Simulation summary

compound & space group & system & method & remark & result \\
\hline
ScGe3 & Cmcm & - & LDA & doubtful: it includes the strain energy of another functional's geometry & ΔH_f -0.45 eV atom⁻¹ \\
F6KLiRh & P312 & neutral vacant fluorine site (Va_F), 27-atom simulation cell & PBEsol & doubtful & calculated width of the largest electronic gap close to E_F 1.532 eV \\
Mg2In7 & P-31m & (0001) surface, 7.3 Å film & HSE06 & doubtful: the k-mesh, or the interpolation on it, may be too coarse & electronic DOS in a window of about ±0.2 eV centered on the Fermi energy 0.422 states/eV per atom \\
CoGeSc & P-62m & (10-10) surface, 5.5 Å slab & HSE12s & - & magnetization M 0.55 μB/atom \\
Ag3Pd5 & Fmmm & - & PBEsol & - & electronic DOS in a window of about ±0.2 eV centered on the Fermi energy 0.796 states/eV per atom \\
NbRu3 & P63/mmc & - & rVV10 & - & electronic DOS in a window of about ±0.2 eV centered on the Fermi energy 1.345 states/eV per atom \\
Co4CuNi & P3m1 & (11-20) surface, 6.1 Å slab & r²SCAN & - & surface energy 2.39 J m-2 \\
MgGdAg & P-62m & (10-10) surface, 6.6 Å film & PBEsol+SOC & not the ground state; doubtful: the cell's symmetry or starting geometry may have kept it from a lower structure & electronic DOS in a window of about ±0.2 eV centered on the Fermi energy 2.613 states/eV per atom; maximum spin magnetic moment on a single atom 6.875 Bohr magnetons; maximum absolute local orbital moment 0.367 Bohr magnetons \\
GeIn4S3 & I4/mmm & neutral vacant indium site (Va_In) (next to 2 Ge and 4 S), vs. pure elements, 32 atoms/cell & LDA & doubtful: it includes the strain energy of another functional's geometry & energy of formation 1.33 eV \\
Cl2Fr4O & - & (100) film, thickness ≈ 14 Å, indices referred to the ordered cell, Cs substituted for the outermost Fr & PBEsol & - & average nearest-neighbor distance 3.018 Å; separation of the outermost nuclei along the surface normal 11.77 Å; d_NN between a substituted site and the rest of the film 2.909 Å \\
Cu8In3Sn & P3m1 & neutral indium antisite on the copper site (In_Cu) (site 1 of 4), vs. pure elements, 36 atoms/cell & r2SCAN+D3(BJ)-ATM & - & energy of formation 0.96 eV \\
Ga3MgPt12 & P4/mmm & neutral vacant gallium site (Va_Ga) (site 1 of 2), 32-atom simulation cell & PBEsol & - & electronic DOS in a window of about ±0.4 eV centered on the Fermi energy 0.701 states/eV per atom \\
BaPt4In6 & I-42m & (100) surface, 10.6 Å film & PET-MAD-S 1.6 (machine-learned potential) & - & surface energy 1.31 J m-2 \\
Hf2N4TiZr & P4/mmm & zirconium-site lead (Pb_Zr), 1 out of 4 & MGGAC & - & electronic DOS in a window of about ±0.4 eV centered on the Fermi energy 0.343 states/eV per atom \\
Ti3TaAl4 & C2/m & neutral H interstitial, 32-atom cell, from the pure elements & HSE06 & doubtful: it includes the strain energy of another functional's geometry & energy of formation -0.04 eV \\
CdO6Pt3 & Cmmm & - & r²SCAN & - & lattice parameter a 7.224 Å; b lattice parameter 10.20 Å; cell parameter along the c axis 3.188 Å \\